Calculated properties

rev-vdW-DF2 predicts that an ordered monolayer of the carboxylic acid C5H10O2 (R-COOH → RCOO* + H*, R = butyl, H* on a surface anion) on bare MgO(100) (3.25 molecules per nm², 2 per cell) (remark: this kind of calculation missed its lab check; such tilts were far too large) has a mean tilt of the tails from the surface normal of 65 degrees.
rev-vdW-DF2 gives an ordered monolayer of the phosphonic acid C8H19O3P (R-PO(OH)2 → RPO3H* + H*, R = octyl, H* on a surface anion) on clean h-La2O3(0001) surface (4.99 molecules per nm², 2 per cell) (remark: this kind of calculation missed its lab check; such tilts were far too large; protons moved, so the layer isn't quite the equation's product; includes a rearrangement of the surface) a mean tilt of the tails from the surface normal of 12.5 degrees.
rev-vdW-DF2 predicts that an ordered monolayer of the carboxylic acid C12H24O3 (R-COOH → RCOO* + ½ H2, R = 11-hydroxyundecyl) on pristine Ta(110) (5.21 molecules per nm², 2 per cell) (remark: this kind of calculation missed its lab check; such tilts were far too large; a carboxylate has bent over, and binds through its carbon too) has a mean tilt of the tails from the surface normal of 6.5 degrees.
rev-vdW-DF2 gives an ordered monolayer of the phosphonic acid C11H26NO3P (R-PO(OH)2 → RPO3H* + ½ H2, R = 11-aminoundecyl) on pristine W(110) (4.04 molecules per nm², 2 per cell) (remark: this kind of calculation missed its lab check; such tilts were far too large) a mean tilt of the tails from the surface normal of 41.5 degrees.
rev-vdW-DF2 gives an ordered monolayer of C6H6O (R-OH → RO* + H*, R = phenyl, H* on a surface anion) on clean rutile SnO2 (110) surface (4.66 molecules per nm², 2 per cell) (remark: this kind of calculation missed its lab check; sensitive to the slab's thickness; such tilts were far too large) a mean tilt of the tails from the surface normal of 19.5 degrees.
rev-vdW-DF2 gives an ordered monolayer of the aminosilane C10H12F5NSi (O-H* + R-SiMe2(NMe2) → O-SiMe2R* + HNMe2, R = pentafluorophenyl) on hydroxylated α-Al2O3(0001), with 15.3 bridging OH per nm² (3.41 molecules per nm², 2 per cell) (remark: this kind of calculation missed its lab check; such tilts were far too large; includes a rearrangement of the surface) a mean tilt of the tails from the surface normal of 24 degrees.
rev-vdW-DF2 predicts that an ordered monolayer of the carboxylic acid C12H22O2 (R-COOH → RCOO* + H*, R = undec-10-enyl, H* on a surface anion) on bare AlN(10-10) (2.59 molecules per nm², 2 per cell) (remark: this kind of calculation missed its lab check; such tilts were far too large) has a mean tilt of the tails from the surface normal of 64.5 degrees.
rev-vdW-DF2 predicts that an ordered monolayer of the phosphonic acid C12H11O3P (R-PO(OH)2 → RPO3H* + H*, R = biphenyl-4-yl, H* on a surface anion) on clean rutile TiO2 (110) surface (5.23 molecules per nm², 2 per cell) (remark: this kind of calculation missed its lab check; sensitive to the slab's thickness; such tilts were far too large; not every molecule is bonded to the surface; protons moved, so the layer isn't quite the equation's product) has a mean tilt of the tails from the surface normal of 10 degrees.
rev-vdW-DF2 gives an ordered monolayer of the phosphonic acid C11H26NO3P (R-PO(OH)2 → RPO3H* + ½ H2, R = 11-aminoundecyl) on bare Au(111) (3.92 molecules per nm², 2 per cell) (remark: this kind of calculation missed its lab check; such tilts were far too large; without the herringbone reconstruction) a mean tilt of the tails from the surface normal of 48 degrees.
rev-vdW-DF2 predicts that an ordered monolayer of the thiol C7H8S (R-SH → RS* + ½ H2, R = benzyl) on pristine Cu(100) (5.26 molecules per nm², 2 per cell) (remark: this kind of calculation missed its lab check; without the metal adatoms that real thiolates bind; such tilts were far too large) has a mean tilt of the tails from the surface normal of 17 degrees.
rev-vdW-DF2 gives an ordered monolayer of the amine C12H27N (R-NH2 → RNH2*, R = dodecyl) on clean TiC(100) surface (4.29 molecules per nm², 2 per cell) (remark: this kind of calculation missed its lab check; such tilts were far too large) a mean tilt of the tails from the surface normal of 41 degrees.
rev-vdW-DF2 predicts that an ordered monolayer of the carboxylic acid C7H5F9O2 (R-COOH → RCOO* + ½ H2, R = 1H,1H,2H,2H-perfluorohexyl) on clean RuAl(110) surface (2.28 molecules per nm², 2 per cell) (remark: this kind of calculation missed its lab check; r2SCAN+rVV10's magnetism here may be an artefact; such tilts were far too large) has a mean tilt of the tails from the surface normal of 64.5 degrees.
rev-vdW-DF2 gives an ordered monolayer of the phosphonic acid C7H9O3P (R-PO(OH)2 → RPO3H* + H*, R = benzyl, H* on a surface anion) on clean GaN(10-10) surface (2.43 molecules per nm², 2 per cell) (remark: this kind of calculation missed its lab check; such tilts were far too large; protons moved, so the layer isn't quite the equation's product) a mean tilt of the tails from the surface normal of 86.5 degrees.
rev-vdW-DF2 gives an ordered monolayer of the thiol C6H6S (R-SH → RS* + ½ H2, R = phenyl) on pristine Rh(111) (4.6 molecules per nm², 2 per cell) (remark: this kind of calculation missed its lab check; such tilts were far too large) a mean tilt of the tails from the surface normal of 16.5 degrees.
rev-vdW-DF2 gives an ordered monolayer of the sulfonic acid C6H6O3S (R-SO3H → RSO3* + H*, R = phenyl, H* on a surface anion) on bare tetragonal SrTiO3(001), SrO-ended (4.95 molecules per nm², 3 per cell) (remark: this kind of calculation missed its lab check; such tilts were far too large; includes a rearrangement of the surface) a mean tilt of the tails from the surface normal of 15.7 degrees.
rev-vdW-DF2 gives an ordered monolayer of the thiol C6HF5S (R-SH → RS* + H*, R = pentafluorophenyl, H* on a surface anion) on HfO2(001) (monoclinic, clean surface) (3.79 molecules per nm², 2 per cell) (remark: this kind of calculation missed its lab check; such tilts were far too large) a mean tilt of the tails from the surface normal of 34 degrees.